DFT results

[ωB97M-V//ωB97X-D3(BJ)] the gas-phase dissociation Ni(dmap)2⁺ → Ni(dmap) + dmap⁺ (rearranged), dmap: 1-dimethylamino-2-propoxo (remark: not checked against measurements): D(0 K) = 2.88 eV
[ωB97M-V//ωB97X-D3(BJ)] the gas-phase dissociation NbI5⁻ → NbI4 + I⁻ (remark: not checked against measurements; far from the other functionals): D(0 K) = 1.97 eV
[ωB97M-V//ωB97X-D3(BJ)] removal of one neutral iodine atom from gaseous HfOI⁻ to leave HfO⁻ (remark: not checked against measurements; includes a large, rough spin-orbit shift): D(0 K) = 4.16 eV
[ωB97M-V//ωB97X-D3(BJ)] gas-phase dissociation Zn(vinyl)2⁺ → Zn(vinyl) + C2H3⁺ (remark: not checked against measurements): D(0 K) = 2.98 eV
[ωB97M-V//ωB97X-D3(BJ)] unimolecular decomposition of the isolated Hf(OH)2 cation to Hf(OH) + OH⁺ (remark: not checked against measurements): D(0 K) = 11.92 eV
[ωB97M-V//ωB97X-D3(BJ)] gas-phase dissociation FSO3H⁻ (in loosely held pieces) → HOSFO⁻ (as loosely held pieces) + O, parent molecule: fluorosulfonic acid (remark: not checked against measurements): D(0 K) = 4.30 eV
[ωB97M-V//ωB97X-D3(BJ)] the gas-phase dissociation Cu(acac)(N2)⁺ → Cu(N2)⁺ + acac, acac: acetylacetonato (remark: not checked against measurements): D(0 K) = 3.00 eV
[ωB97M-V//ωB97X-D3(BJ)] removal of one neutral oxygen atom from gaseous InO2⁻ to leave InO⁻ (remark: not checked against measurements): D(0 K) = 3.68 eV
[ωB97M-V//ωB97X-D3(BJ)] removal of one neutral chlorine atom from gaseous SbHCl⁻ to leave SbH⁻ (remark: not checked against measurements): D(0 K) = 3.54 eV
[ωB97M-V//ωB97X-D3(BJ)] the gas-phase dissociation Ti(MeCp)Br3⁺ → Ti(MeCp)Br2⁺ + Br (remark: not checked against measurements): D(0 K) = 1.49 eV
[ωB97M-V//ωB97X-D3(BJ)] the gas-phase dissociation CF3CHF⁺ → CF3CF⁺ + H, parent molecule: 1,2,2,2-tetrafluoroethyl radical (remark: not checked against measurements): D(0 K) = 4.88 eV
[ωB97M-V//ωB97X-D3(BJ)] gas-phase dissociation tBuNH2⁺ → (CH3)2CNH2 + CH3⁺, parent molecule: tert-butylamine (remark: not checked against measurements): D(0 K) = 4.65 eV